Computed values

Task: estimate the HSE06@PBE result for Zr₂SSe₃ [P3m1, No. 156].
Answer: calculated band gap 1.0 eV